{"compound": "oxygen migration along a Σ5 [001](310) symmetric tilt grain boundary of bcc-Mo", "method": "GGA-PBEsol", "remark": "the same calculation in r2SCAN missed its lab check; the path in the bulk is nearly flat, and its top is unsure", "activation energy in the easiest direction minus the bulk value [eV]": 0.80}
{"compound": "diffusive transport of silicon along the Al(111)/TiN(111) coincidence interface (TiN terminated by Ti)", "system": "13:12 lattice match, 16.1° rotation, strains of -1.7% and -1.7% in TiN", "method": "RPBE", "remark": "the same calculation in r2SCAN missed its lab check; an idealized interface; may depend on the cell's width", "activation energy in the easiest direction minus the bulk value [eV]": 0.21, "activation energy of the triple product sδD_gb minus that of bulk diffusion (easiest direction) [eV]": -0.29}
{"compound": "Si diffusion along the coincidence interface of Cu(111) with Si-terminated 3C-SiC(111)", "system": "13:9 lattice match, 13.9° rotation, strains of -1.4% and -1.4% in SiC", "method": "r²SCAN", "remark": "this method missed its lab check; an idealized interface; may depend on the cell's width", "activation energy in the easiest direction minus the bulk value [eV]": 0.18, "activation energy of the triple product sδD_gb minus that of bulk diffusion (easiest direction) [eV]": -0.17}
{"compound": "zirconium diffusion along the Σ5 (210)[001] symmetric tilt grain boundary in fcc copper", "method": "r²SCAN", "remark": "this method missed its lab check; may depend on the cell's width", "activation energy in the easiest direction minus the bulk value [eV]": 0.11, "activation energy of the triple product sδD_gb minus that of bulk diffusion (easiest direction) [eV]": -1.39}
{"compound": "Mo diffusion along the coincidence interface of Ru(0001) with O-terminated α-quartz SiO2(0001)", "system": "13:4 lattice match, 13.9° rotation, strains of -0.9% and -0.9% in SiO2", "method": "r²SCAN", "remark": "this method missed its lab check; an idealized interface; metastable, as the host can rebuild around the defect; a lower path may exist", "activation energy in the easiest direction minus the bulk value [eV]": -1.89, "activation energy of the triple product sδD_gb minus that of bulk diffusion (easiest direction) [eV]": -3.08}
{"compound": "diffusion of ruthenium atoms along the Σ9 coincidence-site-lattice symmetric tilt boundary (221)[1-10] in fcc rhodium", "method": "r²SCAN", "remark": "this method missed its lab check; not relaxed in its magnetic state", "activation energy in the easiest direction minus the bulk value [eV]": -1.47, "activation energy of the triple product sδD_gb minus that of bulk diffusion (easiest direction) [eV]": -1.52}